Computed values

At the optB86b-vdW on r2SCAN geometries level, molybdenum diffusion by exchange with a vacancy in Ni<sub>2</sub>Al<sub>3</sub> (space group P-3m1) (Ni-site species + V_Ni pair, chemical-potential range cut off by elemental precipitation or spontaneous vacancies, stability against other compounds not imposed) (remark: the same calculation in r2SCAN missed its lab check; an upper bound; diffusion in real samples may be far faster) shows an E<sub>a</sub> for diffusion, equilibrium c<sub>v</sub>, Ni-rich of 3.48 eV and an E<sub>a</sub> for diffusion, equilibrium c<sub>v</sub>, Al-rich of 1.93 eV.